DFT results

As measured, unstrained CuAl2O4 (H1_1 (spinel type), Fd-3m) has a = 8.09 Å (diffraction). As measured, unstrained CuAl2O4 (spinel, Fd-3m) has a density of 4.625 g/cm³ (X-ray density). CuAl2O4 [Fd-3m] (+0.5% uniaxial strain along [111]) was studied in DFT-PBEsol, where its lattice constant a equals 8.089 Å, its density equals 4.556 g/cm³, its mean distance to the nearest neighbour equals 1.918 Å, its shortest distance from O to its first shell of neighbours equals 1.910 Å, its longest distance from O to its first shell of neighbours equals 1.953 Å and its mean transverse strain equals -0.162 %.